First-principles data

- S₃Se₅Sn₄ [Cm], (010) plane strained biaxially by -2%: r²SCAN average electron effective mass 0.35 m_e
- Pb₃S₃SeZn [Pm]: PBEsol average electron effective mass 0.78 m_e
- ClMg₂P [R3m]: PBE+D3(BJ) (remark: doubtful: the gap is so narrow that the bands may be inverted) average electron effective mass 0.19 m_e
- C₅Si₄Sn [P3m1], strained +1.12% in shear between [1-100] and [11-20]: r²SCAN (remark: doubtful) average electron effective mass 0.33 m_e
- HfBr2, sheet: r²SCAN (remark: doubtful) average electron effective mass 0.43 m_e
- LuAlHfO5 [Amm2]: r²SCAN average electron effective mass 0.56 m_e
- I-AuBr, (001) plane strained biaxially by +1.5%: PBE+D3(BJ) (remark: doubtful) average electron effective mass 0.67 m_e
- double perovskite AlO₆SbSr₂: PBE+D4 average electron effective mass 0.29 m_e
- paraelectric LiNbO₃, pressure: 5 GPa: PBEsol average electron effective mass 0.59 m_e
- GeO₆Si₂ [C222], -1% uniaxial strain parallel to [001]: GLLB-SC average electron effective mass 0.60 m_e
- InGaZnO4 [R3m]: r²SCAN average electron effective mass 0.21 m_e; vs observed: InGaZnO4 (amorphous): electron mass = 0.34 m_e
- AlInN₄Sc₂ [Pmmm], pressure: 15 GPa: PBEsol average electron effective mass 0.25 m_e
- bromargyrite (AgBr): r²SCAN average electron effective mass 0.22 m_e; vs observed: electron mass = 0.29 m_e (polaron)
- BaO₆SrTi₂ [Fm-3m]: BLYP average electron effective mass 0.59 m_e
- Ba₂GeSe₄Sn, two-dimensional crystal: vdW-DF-cx average electron effective mass 0.27 m_e
- SnSi5C6 [P3m1], -1.6% biaxial strain in the (0001) plane: GFN1-xTB (tight binding) average electron effective mass 0.86 m_e
- O₂PbSeZr [P4/mmm], pressure: 12 GPa: PBE average electron effective mass 0.13 m_e
- Cs₂I₂Ni₃P₂ [Fmm2], pressure: 0.5 GPa: PBEsol average electron effective mass 0.77 m_e
- La2Zr2O7 [Fd-3m]: RPBE average electron effective mass 1.18 m_e
- BiNaO₆Zr₂ [P4/mmm]: PBE average electron effective mass 0.42 m_e
- CoGa₂O₄ [Fd-3m]: TASK (remark: doubtful: the result may have an error that comes from the set-up or the analysis) average electron effective mass 0.35 m_e
- B₂MgO₆Sr₂ [C2/m]: WC average electron effective mass 0.47 m_e
- Al₂O₈PSb [P222]: LDA average electron effective mass 0.69 m_e
- LuO₈Ta₂Y [P2], +3% biaxial strain in (001), no Poisson relaxation: PBEsol average electron effective mass 2.10 m_e